Computed values

At the r2SCAN+rVV10 level, an isolated AlN(10-10) slab of 6 cation planes built from the P6_3mc wurtzite phase (3×2 cell, bare, doped with 1 In for Al per 92 Å² cell, dopants in the middle layers) (remark: not checked against measurements) shows a solution energy (taking up wurtzite InN and giving off wurtzite AlN) of 0.617 eV per In and an unsigned change in vacuum-level step relative to the undoped film of 0.04 eV.
According to LDA on r2SCAN+rVV10 geometries, a free-standing (001) film of 6 cation layers cut from monoclinic (P21/c) Hf0.5Zr0.5O2 (Hf and Zr in alternate planes, 2×1 cell, bare, doped with 2 In for Hf and 1 O vacancy per 53 Å² cell, dopants in the outermost cation layer at the face with the lower vacuum level before doping) (remark: not checked against measurements) has a solution energy per In, taking up bixbyite In2O3 and giving off monoclinic HfO2 of -0.120 eV per In and a doping-induced change in the work function difference between faces (initially higher vacuum-level face minus initially lower) of 0.03 eV.